With HSE06, we obtain for Rb₄Te₃Se (Pm) (+3% biaxial strain in the (001) plane) a theoretical bandgap of 1.77 eV.